Simulation summary

* C4O2Se4 [P21/c], (010) plane strained biaxially by +1.5%, remaining dimensions unchanged: r²SCAN+D3(BJ) hole effective mass (harmonic mean over directions) 3.385 m₀, strain energy per atom 1.043 meV atom⁻¹, mean in-plane stress (negative in compression) 0.544 GPa
* YIr2B2 (yttrium iridium boride) [Fddd]: DFT-HSE06 (remark: doubtful: it includes the strain energy of another functional's geometry) formation energy from the elements -0.88 eV/atom
* CuHfLiSn4Zr [Pmm2]: DFT-r2SCAN crystal density 8.396 g/cm3, mean nearest-neighbour distance 2.805 angstrom, cell parameter a 4.144 angstrom, b 4.161 angstrom, cell parameter along the c axis 9.348 angstrom, average distance from the Li site to its 12 nearest neighbors 2.904 angstrom
* TiRuNi3In3 intermetallic [Amm2]: MACE-MPA-0 (machine-learned potential) (remark: without LO-TO splitting) top zone-centre optical mode 222 cm⁻¹
* Fe6BP2 [P-62m], no spin: r²SCAN-L DOS near E_F (about ±0.2 eV) 1.224 states/eV per atom
* Ba2SnBi2 intermetallic [Cmc21]: DFT-r2SCAN V/N 40.6 Å^3/atom
* PbBi2O6 [P-31m]: WC calculated E_g 0.50 eV; vs measured: band gap 1.92 eV (PbSb2O6 type)
* ScInAl2N4 (scandium indium aluminum nitride) [P4/mmm], keeping the ScInGa2N4 lattice: WC calculated direct band gap 1.735 eV
* Cs2CeI6 (cesium cerium iodide) [P-3m1]: DFT-PBEsol hole effective mass (harmonic mean over directions) 0.899 m₀
* Mg3NiO4 [Cmmm]: PBEsol+SOC magnetization M 0.00 μ_B/atom
* TiIr2 [Cmmm]: optB88-vdW formation energy from the elements -0.81 eV/atom
* Rb2LiAuH6 (rubidium lithium gold hydride) [I4/mmm], ε_[100] = -0.5%, uniaxial: PBEsol+D3 (remark: doubtful) effective mass of electrons 0.87 m₀
* Mg3MnO4 (magnesium manganese oxide) [Pmmm], +0.8% isotropic strain within the (010) plane: PBEsol+DMFT largest paramagnetic-state d-shell local moment at long times 4.830 μB, largest unscreened (instantaneous) d-shell local moment 4.846 μB
* Pt2Al3 [P63/mmc], at 9 GPa: LAK V/N 16.3 Å^3/atom
* CoInAl2 intermetallic [Cmcm]: DFT-PBEsol DOS near E_F (about ±0.2 eV) 0.412 states/eV per atom, arithmetic mean of the Voigt and Reuss shear moduli 40.57 GPa, Young's modulus (Voigt–Reuss–Hill average) 107.8 GPa, Poisson's ratio ν_H in the Hill approximation 0.329, longitudinal sound velocity v_l (polycrystalline) 5.136 km/s, polycrystalline shear wave velocity 2.596 km/s
* S3SeSnV [Ima2], -1% isotropic strain within the (001) plane: DFT-PBEsol V/N 21.4 Å^3/atom